Computed values

* monoclinic BeTe3Zn2 (Cc, no. 9), (0 1 0) facet: DFT (r2SCAN) E_vac − E_VBM 5.46 eV
* orthorhombic LiNiO4P (Imma, no. 74), (0 0 1) facet: r²SCAN+U E_vac − E_VBM 7.28 eV
* CaMn4O5 (I4/m), (001) surface: r²SCAN+U E_vac − E_VBM 3.88 eV
* trigonal BaO9Pb2Rb2U (P-3m1, no. 164), (10-10) facet: DFT (r2SCAN) E_vac − E_VBM 6.61 eV
* monoclinic Cu2MgO4Zr (C2/m, no. 12), (1 1 1) facet: DFT (r2SCAN) E_vac − E_VBM 4.85 eV
* CaV2O6 (C2/m), (10-1) surface: DFT (r2SCAN) E_vac − E_VBM 6.85 eV
* ilmenite-type GeO3Zn, (0001) facet: DFT (r2SCAN) E_vac − E_VBM 6.73 eV
* orthorhombic CdNaSb (Pnma, no. 62), (1 0 0) facet: DFT (r2SCAN) E_vac − E_VBM 2.94 eV